Crystal	Case	Theory	Remark	Zero-point correction to the forward barrier (with hydrogen) [eV]	Zero-point correction to the forward barrier (with deuterium) [eV]	Zero-point correction to the reverse barrier (with hydrogen) [eV]	Zero-point correction to the reverse barrier (with deuterium) [eV]	Zero-point correction to the reaction energy (with hydrogen) [eV]	Zero-point correction to the reaction energy (with deuterium) [eV]
regular Hf-O bond near the interface of monoclinic HfO2(001) on amorphous SiO2	0.3 Å into the monoclinic HfO2 from interface 1, total charge 0, reaction: Hf-O + NH3 → Hf-NH2 + H-O	DFT (r2SCAN)	one path at one site in one model; only H's modes are counted, with one too many at the saddle; not checked against measurements	-0.077	-0.054	-0.044	-0.031	-0.033	-0.023
silicon dangling bond with two N neighbors and one O neighbor, near the interface between Si(001) and Si₄O₅N₂	1.9 Å into the amorphous Si4O5N2 from interface 1, total charge +1, reaction: Si-H + H on an anion → bare Si + H2	DFT (r2SCAN)	one path at one site in one model; the bonds that change differ from those named; the reactants have a lower arrangement; only H's modes are counted; not checked against measurements	-0.194	-0.137	0.038	0.027	-0.232	-0.164
a Si dangling bond (backed by three C) near the interface of SiO2 on the polar faces of 4H-SiC	0.8 Å into the 4H-SiC from interface 1, the Si face, (0001), of 4H-SiC against SiO2, total charge 0, reaction: Si-H + HF → Si-F + H2	DFT (r2SCAN)	one path at one site in one model; only H's modes are counted; not checked against measurements	-0.147	-0.104	0.036	0.025	-0.182	-0.129
regular Si-N bond near the interface of Si2N2O on Si(001)	2.2 Å into the amorphous Si2N2O from interface 1, total charge 0, reaction: Si-N + HF → Si-F + H-N	DFT (r2SCAN)	one path at one site in one model; the bonds that change differ from those named; may include a change elsewhere in the stack; more than one step, with one saddle converged; only H's modes are counted, with one too many at the saddle; not checked against measurements	-0.004	-0.003	-0.013	-0.009	0.009	0.006
near-interface V_O in a HfO₂/SiO₂/Si(110) heterostructure	0.3 Å into the amorphous SiO2 from interface 1, the upper (110) face of Si against SiO2, total charge 0, reaction: Si-Si + H2 → Si-H + H-Si	DFT (r2SCAN)	one path at one site in one model; only H's modes are counted; not checked against measurements	0.028	0.020	-0.062	-0.044	0.091	0.064
regular Hf-O bonding site near the all-amorphous interface of HfO₂ on InGa₃Zn₂O₈	1.6 Å into the amorphous HfO2 from interface 2, total charge 0, reaction: Hf-O + H2 → Hf-H + H-O	DFT (r2SCAN)	one path at one site in one model; only H's modes are counted, with one too many at the saddle; not checked against measurements	-0.035	-0.025	-0.109	-0.077	0.074	0.053
an O vacancy near the interface of amorphous HfO2 on amorphous InGaZnO4	2.0 Å into the amorphous InGaZnO4 from interface 2, total charge 0, reaction: the O vacancy + H2 → 2 H on its cations	DFT (r2SCAN)	one path at one site in one model; only H's modes are counted; not checked against measurements	-0.095	-0.067	-0.038	-0.027	-0.057	-0.040
regular In-O bonding site near the all-amorphous interface of HfO₂ on In₃GaZn₂O₈	2.3 Å into the amorphous In3GaZn2O8 from interface 1, total charge 0, reaction: In-O + H2 → In-H + H-O	DFT (r2SCAN)	one path at one site in one model; the bonds that change differ from those named; only H's modes are counted; not checked against measurements	-0.028	-0.020	-0.110	-0.078	0.082	0.058
regular O atom near the interface of amorphous Al2O3 on ZnO(11-20)	0.8 Å into the amorphous Al2O3 from interface 2, total charge +1, reaction: O-H → H on another O, sought towards the channel's middle	DFT (r2SCAN)	one path at one site in one model; the products have a lower arrangement; only H's modes are counted; not checked against measurements	-0.135	-0.096	-0.144	-0.102	0.009	0.006
a Si dangling bond (backed by two Si and one O) near the interface of SiO2 on Si0.75Ge0.25(001) strained to Si	0.7 Å into the Si0.75Ge0.25 from interface 2, total charge 0, reaction: Si-H → H in one of that atom's back bonds	DFT (r2SCAN)	one path at one site in one model; the end is hardly a minimum; only H's modes are counted, with one too many at the saddle; the same calculation in HSE06 missed its lab check	-0.051	-0.036	-0.009	-0.007	-0.041	-0.029
regular Al-O bond near the interface of Al2O3 on As-terminated In0.5Ga0.5As(001)	1.0 Å into the amorphous Al2O3 from interface 1, the upper As-terminated (001) face of In0.5Ga0.5As against Al2O3, total charge 0, reaction: Al-O + HF → Al-F + H-O	DFT (r2SCAN)	one path at one site in one model; the bonds that change differ from those named; only H's modes are counted, with one too many at the saddle; not checked against measurements	-0.068	-0.048	-0.109	-0.077	0.041	0.029
regular O atom near the interface of amorphous Al₂O₃ on cubic bixbyite (Ia3̄) In₂O₃(001)	1.9 Å into the amorphous Al2O3 from interface 2, total charge +1, reaction: O-H → H on another O, sought towards the channel's middle	DFT (r2SCAN)	one path at one site in one model; only H's modes are counted; not checked against measurements	-0.135	-0.096	-0.133	-0.094	-0.002	-0.002
Ga DB backed by three N atoms near the interface of SiO₂ with the polar faces of Al₀.₂₅Ga₀.₇₅N	0.6 Å into the Al0.25Ga0.75N from interface 1, the metal face, (0001), of Al0.25Ga0.75N against SiO2, total charge 0, reaction: Ga• + H2O → Ga-OH + H	DFT (r2SCAN)	one path at one site in one model; the released atom ends up bonded, not free; may include a change elsewhere in the stack; the reactants have a lower arrangement; the products have a lower arrangement; only H's modes are counted, with one too many at the saddle; not checked against measurements	-0.218	-0.155	-0.011	-0.007	-0.208	-0.147
ordinary oxygen site in the vicinity of the interface of amorphous SiO₂ on amorphous InGaZnO₄	2.2 Å into the amorphous InGaZnO4 from interface 1, total charge +1, reaction: O-H → H on another O, sought towards the channel's middle	DFT (r2SCAN)	one path at one site in one model; the products have a lower arrangement; only H's modes are counted; not checked against measurements	-0.147	-0.104	-0.146	-0.103	-0.001	0.000
regular In-O bonding site near the all-amorphous interface of Al₂O₃ on In₃GaZn₂O₈	3.3 Å into the amorphous In3GaZn2O8 from interface 2, total charge 0, reaction: In-O + H2O → In-OH + H-O	DFT (r2SCAN)	one path at one site in one model; an end point may not be fully relaxed; only H's modes are counted; not checked against measurements	-0.155	-0.110	-0.138	-0.097	-0.018	-0.013
a-Al₂O₃/a-InGaZn₄O₇ interface with a nearby oxygen vacancy	6.4 Å into the amorphous InGaZn4O7 from interface 1, total charge +1, reaction: H in the O vacancy → the vacancy + H on a nearby anion	DFT (r2SCAN)	one path at one site in one model; the products have a lower arrangement; only H's modes are counted; not checked against measurements	-0.047	-0.033	-0.185	-0.131	0.138	0.097
an O vacancy near the interface of amorphous HfO2 on amorphous Al2O3	0.1 Å into the amorphous Al2O3 from interface 1, total charge +2, reaction: H in the O vacancy + H on a nearby anion → the vacancy + H2	DFT (r2SCAN)	one path at one site in one model; more than one step, with one saddle converged; only H's modes are counted, with one too many at the saddle; not checked against measurements	-0.040	-0.028	0.056	0.040	-0.097	-0.068
ordinary oxygen site in the vicinity of the interface of amorphous Al₂O₃ on amorphous InGa₃Zn₂O₈	3.9 Å into the amorphous InGa3Zn2O8 from interface 2, total charge +1, reaction: O-H → H on another O, sought towards the channel's middle	DFT (r2SCAN)	one path at one site in one model; only H's modes are counted; not checked against measurements	-0.152	-0.108	-0.123	-0.087	-0.029	-0.020
N-Si2Ga dangling bond near the polar GaN/Si₃N₄ interfaces	1.5 Å into the amorphous Si3N4 from interface 1, the Ga face, (0001), of GaN against Si3N4, total charge 0, reaction: N• + H2 → N-H + H	DFT (r2SCAN)	one path at one site in one model; the released atom ends up bonded, not free; only H's modes are counted; not checked against measurements	-0.131	-0.093	-0.210	-0.149	0.079	0.056
Ga DB backed by three N atoms near the interface of SiO₂ with the polar faces of GaN	0.7 Å into the GaN from interface 1, the Ga face, (0001), of GaN against SiO2, total charge 0, reaction: Ga-H + H′2 → Ga-H′ + HH′	DFT (r2SCAN)	one path at one site in one model; an end point may not be fully relaxed; more than one step, with one saddle converged; the path dips below its end; only H's modes are counted, with one too many at the saddle; not checked against measurements	-0.031	-0.022	0.034	0.024	-0.064	-0.046
near-interface V_O in a Hf₀.₅Zr₀.₅O₂/SiO₂/Si(001) heterostructure	0.1 Å into the amorphous SiO2 from interface 2, the first interface of SiO2 with Hf0.5Zr0.5O2, total charge +1, reaction: H in the O vacancy → the vacancy + H on a nearby anion	DFT (r2SCAN)	one path at one site in one model; the products have a lower arrangement; only H's modes are counted; not checked against measurements	-0.078	-0.056	-0.133	-0.094	0.054	0.038
Si-centred dangling bond with O₂Si back-bonds near the interface of SiO₂ on Si(001), model #2	0.9 Å into the amorphous SiO2 from interface 1, total charge -1, reaction: Si-H + H in a bond of the channel → bare Si + H2	DFT (r2SCAN)	one path at one site in one model; the bonds that change differ from those named; an end point may not be fully relaxed; only H's modes are counted; the same calculation in HSE06 missed its lab check	-0.107	-0.076	-0.088	-0.062	-0.019	-0.014
Si dangling bond back-bonded to three C atoms near the Al₂O₃/4H-SiC(0001) interface	0.9 Å into the 4H-SiC from interface 1, the Si face, (0001), of 4H-SiC against Al2O3, total charge 0, reaction: Si• + H2 → Si-H + H	DFT (r2SCAN)	one path at one site in one model; the end was held apart, and is no minimum; a doubtful saddle; no saddle lies above both ends; the H2 is bound to the site; only H's modes are counted; the same calculation in HSE06 missed its lab check	-0.090	-0.064	0.000	0.000	-0.090	-0.064
an O vacancy near the interface of orthorhombic Hf0.5Zr0.5O2(100) on amorphous SiO2	0.7 Å into the orthorhombic Hf0.5Zr0.5O2 from interface 1, total charge +2, reaction: H in the O vacancy + H on a nearby anion → the vacancy + H2	DFT (r2SCAN)	one path at one site in one model; only H's modes are counted; not checked against measurements	-0.117	-0.083	-0.065	-0.046	-0.052	-0.037